Computed values

Compound  Space group  Case  Functional  WF [eV]
V2MnRu  P4/mmm, No. 123  (0 0 1)-oriented surface, Ru-terminated, with V beneath  r²SCAN  4.10
CaCu4In  F-43m, No. 216  (1 0 0)-oriented surface, terminated by a half layer of Ca, with 2 Cu beneath  r²SCAN  2.86
IrAl3  P6_3/mmc, No. 194  (10-10)-oriented surface, terminated by a half layer of Al, with IrAl2 beneath  r²SCAN  3.73
L10 MnIr  P4/mmm, No. 123  (1 0 0)-oriented surface, Mn-terminated, with Ir beneath  r²SCAN  3.78
Ca5Ir3O12  P-62m, No. 189  (10-10)-oriented surface, O-terminated, with O and CaIr beneath  r²SCAN  5.16
zeta-Cu10Sn3  P6_3/m, No. 176  (10-10)-oriented surface, Cu2Sn-terminated, with 2 Cu beneath  r²SCAN  4.63
ordered W0.25Mo0.75  Cmcm, No. 63  (0 1 0)-oriented surface, WMo3-terminated, with WMo3 beneath  r²SCAN  4.65
MnPd5  P-62m, No. 189  (10-11)-oriented surface, terminated by a half layer of Mn, with Pd beneath  r²SCAN  4.51
orthorhombic iron tetraboride  -  (1 0 0)-oriented surface, Fe-terminated, with B beneath  r²SCAN  4.11
Sr2IrSi3  Fmmm, No. 69  (0 0 1)-oriented surface, terminated by 2 Si, with IrSi beneath  r²SCAN  4.86
Sc2Fe3Si  P6_3/mmc, No. 194  (0001)-oriented surface, Si-terminated, with Sc beneath  r²SCAN  3.91
Pt2CuAl  P4/mmm  (100) surface, ending in PtCu over PtAl  r²SCAN  4.86